{"compound": "*SiBrCH3 → *CH3 + *SiBr on the Si-terminated (111) facet of C54-TiSi2", "method": "harmonic transition-state theory on r2SCAN+rVV10//rev-vdW-DF2", "remark": "the same calculation in rev-vdW-DF2 missed its lab check on barriers", "log10 of the forward rate coefficient in s⁻¹ at 200 °C": -2.9, "log10 of the forward rate coefficient in s⁻¹ at 300 °C": -0.2, "log10 of the forward rate coefficient in s⁻¹ at 400 °C": 1.8}
{"compound": "reaction Ru(acac)(CO)* → Ru(acac)* + CO* on Ru(10-11)", "system": "acac: acetylacetonate", "method": "harmonic transition-state theory on rev-vdW-DF2", "remark": "this method missed its lab check on barriers", "log10 of the forward rate coefficient in s⁻¹ at 200 °C": 7.9, "log10 of the forward rate coefficient in s⁻¹ at 300 °C": 8.8, "log10 of the forward rate coefficient in s⁻¹ at 400 °C": 9.5}
{"compound": "elementary step Al(CH3)I* + * → AlI* + CH3* on Al-terminated Al3Ti(110)", "method": "harmonic transition-state theory on rev-vdW-DF2", "remark": "this method missed its lab check on barriers", "log10 of the forward rate coefficient in s⁻¹ at 200 °C": 7.6, "log10 of the forward rate coefficient in s⁻¹ at 300 °C": 8.4, "log10 of the forward rate coefficient in s⁻¹ at 400 °C": 9.0, "300 °C reverse rate constant per site at unit coverages, log10(k/s⁻¹)": 12.3}
{"compound": "conversion of adsorbed Rh(CH2CHCH2)(CO)2 and adsorbed oxygen into adsorbed Rh(CH2CHCH)(CO)2 and adsorbed OH on Rh(211)", "method": "harmonic transition-state theory on optB88-vdW//rev-vdW-DF2", "remark": "the same calculation in rev-vdW-DF2 missed its lab check on barriers", "log10 k_fwd (s⁻¹ per site, unit coverages) at 200 °C": -1.7, "log10 k_fwd (s⁻¹ per site, unit coverages) at 300 °C": 0.9, "log10 k_fwd (s⁻¹ per site, unit coverages) at 400 °C": 2.8, "300 °C reverse rate constant per site at unit coverages, log10(k/s⁻¹)": -0.8}